DFT-PBEsol run on orthorhombic NiPtCoFe (Pmmm, No. 47), -1% biaxial strain in the (001) plane, {001} in the parent tetragonal cell finished: density of states N(E) averaged over approximately EF ± 0.4 eV = 0.840 states/eV per atom, spin polarization near EF = -42.37 %, maximum site-projected spin moment = 2.862 μB
DFT-r2SCAN run on monoclinic WTaSi4 (C2/m, No. 12) finished: density of states N(E) averaged over approximately EF ± 0.4 eV = 0.225 states/eV per atom
DFT-PBE run on trigonal AlNb2TiC2 (P3m1, No. 156) finished: density of states N(E) averaged over approximately EF ± 0.4 eV = 0.336 states/eV per atom
DFT-r2SCAN run on CrB-type NiB, neutral boron vacancy (V_B), 24-atom supercell finished: density of states N(E) averaged over approximately EF ± 0.4 eV = 0.339 states/eV per atom